Simulation summary

RaNiCl₆ [R3̄m, #166], lattice fixed to that of RaPdCl₆ by BEEF-vdW => elastic constant C33 53.41 GPa, elastic constant C44 7.23 GPa, Poisson's ratio (Hill average) 0.335, longitudinal speed of sound in a polycrystal 2.300 km/s, transverse speed of sound in a polycrystal 1.147 km/s, elastic Debye temperature 124.9 K
Rb₂CaMgAs₂ [P4̄m2, #115] by DFT (r2SCAN) => elastic constant C33 38.99 GPa, elastic constant C44 9.49 GPa, Poisson's ratio (Hill average) 0.260, longitudinal speed of sound in a polycrystal 3.678 km/s, transverse speed of sound in a polycrystal 2.094 km/s, elastic Debye temperature 218.9 K
Ag₅Cu [P4/mmm, #123] by AM05 => elastic constant C33 130.3 GPa, elastic constant C44 58.02 GPa, Poisson's ratio (Hill average) 0.382, longitudinal speed of sound in a polycrystal 3.904 km/s, transverse speed of sound in a polycrystal 1.707 km/s, elastic Debye temperature 228.2 K
HfTiZr₄Si₄ [P4/m, #83] by DFT-PBEsol => elastic constant C33 208.9 GPa, elastic constant C44 122.5 GPa, Poisson's ratio (Hill average) 0.227, longitudinal speed of sound in a polycrystal 6.460 km/s, transverse speed of sound in a polycrystal 3.841 km/s, elastic Debye temperature 486.4 K